DFT results

| crystal | space group | system | method | remark | result |
|---|---|---|---|---|---|
| β-silicon nitride | - | As_Si, charge -2, spin 1/2, about C1 symmetry, nucleus: Si with 4 N at 1.64 to 1.78 Å, 3.54 Å from the atom with the most spin | r²SCAN on HSE06 geometries | this charge is never the stable one | Voronoi spin population of the atom 0.015 electrons |
| diamond cubic Si | Fd-3m | S on Si's site, charge +1, spin 1/2, about C3v symmetry, nucleus: Si with 4 Si at 2.36 Å, 5.87 Å from the atom with the most spin, mean of 9 alike | DD-PBE0 on HSE06 geometries | - | Voronoi spin population of the atom 0.006 electrons |
| wurtzite aluminum nitride | P6_3mc | C_i, charge +3, spin 1/2, about C3v symmetry, nucleus: C with 3 N at 1.46 to 1.47 Å and 3 Al at 2.24 to 2.25 Å, part of the defect and with the most spin | r²SCAN on HSE06 geometries | this charge is never the stable one; a lower, rearranged state exists | Voronoi spin population of the atom 0.518 electrons |
| zinc-blende GaP | F-43m | vacancy of P, charge -2, spin 1/2, about C2 symmetry, nucleus: P with 4 Ga at 2.34 to 2.41 Å, 2.41 Å from the atom with the most spin, mean of 2 alike | hybrid DFT (HSE06) | this charge is never the stable one | Voronoi spin population of the atom 0.037 electrons; site-projected net spin of s character (PAW sphere) 0.004 electrons; PAW-sphere p spin population of the atom 0.015 electrons; d-orbital spin population in the atom's PAW sphere 0.001 electrons |